Calculated properties

Formula & Symmetry & Method & Plasma frequency [eV] & Rms Fermi velocity [×10⁵ m/s] & Resistivity times mean free path [×10⁻¹⁶ Ω m²] & Lowest plasma frequency [eV] & Highest plasma frequency [eV] & Resistivity times mean free path along best axis [×10⁻¹⁶ Ω m²] \\
\hline
monoclinic Y6AuS5 & No. 12 & DFT (r2SCAN) & 2.52 & 3.83 & 31.9 & 2.13 & 2.77 & 26.4 \\
hexagonal Sr2Ca3Ga5Si5 & No. 187 & DFT (r2SCAN) & 3.40 & 5.01 & 22.1 & 2.43 & 3.80 & 18.1 \\
Ru3P2 & P-3m1 & DFT (r2SCAN) & 5.33 & 5.90 & 10.6 & 4.74 & 5.60 & 9.69 \\
UMn2Ge2 & I4/mmm & DFT (r2SCAN) & 1.92 & 1.95 & 30.2 & 1.80 & 2.14 & 25.3 \\
tetragonal Ta4Fe4Si7 & No. 139 & DFT (r2SCAN) & 2.29 & 2.41 & 24.5 & 2.16 & 2.54 & 21.9 \\
SrCu2Al & R3m & DFT (r2SCAN) & 5.23 & 7.14 & 14.6 & 2.53 & 6.15 & 11.1 \\
orthorhombic La2Mg4RhAg & No. 38 & DFT (r2SCAN) & 2.89 & 3.85 & 24.1 & 2.00 & 3.77 & 14.8 \\
Pd8Ge2Te & C2/m & DFT (r2SCAN) & 4.36 & 6.03 & 16.3 & 3.63 & 4.78 & 14.4 \\
tetragonal Ca2RhGe2 & No. 127 & DFT (r2SCAN) & 2.66 & 4.03 & 28.7 & 2.60 & 2.70 & 28.0 \\
tetragonal La2YP3 & No. 139 & r²SCAN+rVV10 & 0.65 & 3.36 & 428 & 0.64 & 0.66 & 406 \\
monoclinic Ni5Pt6In & No. 10 & DFT (r2SCAN) & 4.92 & 3.95 & 11.6 & 4.52 & 5.24 & 10.6 \\
orthorhombic Y2Pd5Cu5 & No. 47 & DFT (r2SCAN) & 4.22 & 5.70 & 16.7 & 3.50 & 5.38 & 10.9 \\
HfZr2NbN & P4/mmm & DFT (r2SCAN) & 4.63 & 5.10 & 11.8 & 4.58 & 4.74 & 11.3 \\
tetragonal AgAu2GaTe4 & No. 121 & r²SCAN+rVV10 & 3.51 & 4.98 & 22.1 & 3.28 & 3.61 & 20.3 \\
monoclinic VPd8Pt2 & No. 12 & DFT (r2SCAN) & 3.61 & 2.75 & 12.3 & 3.52 & 3.73 & 11.1 \\
tetragonal Ti2TaCo & No. 123 & DFT (r2SCAN) & 4.09 & 3.42 & 11.4 & 2.88 & 4.57 & 9.26 \\
Rb2CePaSe4 & P2/m & r²SCAN+rVV10 & 0.86 & 1.70 & 121 & 0.75 & 0.97 & 89.7 \\
triclinic Pd13Sb2 & No. 2 & DFT (r2SCAN) & 3.68 & 3.85 & 15.2 & 3.16 & 4.09 & 12.6 \\
orthorhombic NbCoP2 & No. 62 & DFT (r2SCAN) & 3.09 & 3.29 & 18.1 & 2.24 & 3.70 & 12.8 \\
monoclinic Sc2V4Fe3C3 & No. 15 & DFT (r2SCAN) & 1.77 & 1.64 & 28.7 & 1.12 & 2.07 & 22.2 \\
tetragonal La2Ni4AuAs3 & No. 115 & DFT (r2SCAN) & 3.24 & 3.84 & 19.4 & 1.74 & 3.77 & 14.7 \\
trigonal Hg2UF6 & No. 162 & r²SCAN+rVV10 & 2.86 & 4.00 & 50.1 & 0.19 & 3.50 & 33.5 \\
tetragonal CrNi5Sb & No. 123 & DFT (r2SCAN) & 3.24 & 3.22 & 17.5 & 2.93 & 3.38 & 16.2 \\
tetragonal TiTaIn2 & No. 123 & DFT (r2SCAN) & 3.43 & 4.21 & 19.8 & 2.53 & 3.80 & 16.8 \\